First-principles data

When sodium metazirconate (Na2ZrO3) (C2/c) is calculated with HSE06, the volume is 12 Å³/atom.